We ran r2SCAN on LuPtSn in P31m and found that its lattice constant a is 7.400 Å and its lattice constant c is 3.945 Å.
When mercury substituting for silver (HgAg) (8-fold site) in weberite-type Ag₂ZnAlF₇ (site fraction 1/8) is calculated with r2SCAN, the lattice constant a is 7.257 Å, the lattice constant b is 10.07 Å, the lattice constant c is 7.681 Å, the mean distance from the doped site to its 8 nearest neighbours is 2.685 Å and the change in volume per atom is 1.190 %.
We ran r2SCAN on Cu7Al in R-3m and found that its lattice constant a is 2.587 Å, its lattice constant c is 49.27 Å, its density is 8.234 g/cm³, its mean distance to the nearest neighbour is 2.532 Å and its shortest distance between two atoms is 2.523 Å.
When gadolinium substituting for lanthanum (GdLa) in LaNi₄Ge₂ in I4/mcm (site fraction 1/4) is calculated with PBEsol, the lattice constant a is 7.331 Å, the lattice constant c is 7.427 Å, the mean distance from the doped site to its 8 nearest neighbours is 2.888 Å and the change in volume per atom is -0.830 %.
We ran r2SCAN on Ca₂PtNiN in P4/mmm and found that its lattice constant a is 4.968 Å and its lattice constant c is 3.504 Å.
We ran r2SCAN on Hf₂MoFe₃ in R3̄m (remark: not the ground state) and found that its lattice constant a is 5.047 Å and its lattice constant c is 12.55 Å.
We ran r2SCAN on Sn7Ge7Si2 in P3m1 and found that its lattice constant a is 4.265 Å and its lattice constant c is 28.03 Å.
We ran r2SCAN on lead monoxide in Fm3̄m and found that its lattice constant a is 5.215 Å, its density is 10.45 g/cm³, its mean distance to the nearest neighbour is 2.608 Å and its mean distance from Pb to its 6 nearest neighbours is 2.608 Å. When PbO (phase not stated) is measured, the density is 9.6 g/cm³.
We ran PBEsol on InAl₂PAs₂ in C2/m and found that its lattice constant a is 6.441 Å, its lattice constant b is 11.62 Å, its lattice constant c is 3.671 Å, its density is 5.140 g/cm³, its mean distance to the nearest neighbour is 2.595 Å and its mean distance from In to its 6 nearest neighbours is 2.766 Å.
We ran r2SCAN on sulfur substituting for nitrogen (S_N) (site 4 of 6) in TiVW₄N₆ in Pm (site fraction 1/12) and found that its lattice constant a is 5.761 Å, its lattice constant b is 2.840 Å, its lattice constant c is 7.610 Å, its mean distance from the doped site to its 6 nearest neighbours is 2.288 Å and its change in volume per atom is 3.890 %.
We ran PBEsol on Cd substituting for Ga in Sr2Ni9Ga in Cmmm (1 in 4) and found that its lattice constant a is 4.974 Å, its lattice constant b is 8.787 Å, its lattice constant c is 7.817 Å, its mean distance from the doped site to its 8 nearest neighbours is 2.610 Å and its change in volume per atom is 1.049 %.
We ran r2SCAN on germanium substituting for silicon (GeSi) (site 3 of 3) in Ca₄Au₅Si₃ in Cm (site fraction 1/9) and found that its lattice constant a is 10.54 Å, its lattice constant b is 4.461 Å, its lattice constant c is 10.59 Å, its mean distance from the doped site to its 4 nearest neighbours is 2.674 Å and its change in volume per atom is 0.408 %.